Calculated properties

Formula  Symmetry  Theory  Remark  Energy of mixing from MgCdSSe and MgCdSTe in the P4/mmm structure [meV/atom]
Cd₄Mg₄S₄TeSe₃  No. 139  PET-MAD-S 1.6 (machine-learned potential)  doubtful: the cell and its end members may not have kept one structure  7.583